{"compound": "CH2OH* → CH2* + OH* reaction on nickel-terminated δ-Ni2Si(100) (axes b < a < c)", "method": "rev-vdW-DF2", "remark": "not checked against measurements", "reaction energy with each species adsorbed separately [eV]": -0.71}
{"compound": "α-quartz silicon dioxide", "space_group": "P3221", "system": "substitutional zirconium on the silicon site paired with a native oxygen interstitial (Zr_{Si}–O_{i}), charge +2, spin 1, about C1 symmetry, nucleus: O with 1 Si at 1.62 Å and 1 Zr at 1.94 Å, 2.62 Å from the atom with the most spin", "method": "r2SCAN on HSE06 geometries", "¹⁷O C_Q [MHz]": -2.63, "Voronoi atomic spin population ρ [electrons]": 0.036}
{"compound": "gaseous NbF", "system": "name: niobium monofluoride", "method": "ωB97M-V//ωB97X-D3(BJ)", "2S+1 (ground state)": 5}
{"compound": "Ge-Ge bond oxidation by aqueous peracetic acid (Ge cluster model Ge(GeH3)F2-GeH3)", "system": "reactants plus 3 explicit H2O, etchant conc. 1 M, multistep oxidative route", "method": "r2SCAN-D4/SMD//B3LYP-D4", "remark": "this method missed its lab check; ωB97M-V's barriers for Ge and SiGe are far above those from measured etch rates", "free energy of activation ΔG_act (25 °C, max. rise from reactants or any prior minimum) [kJ mol⁻¹]": 57.0, "log10 of the pseudo-first-order Eyring rate constant per bond in s⁻¹ at 25 °C and 1 mol/L etchant": 2.8}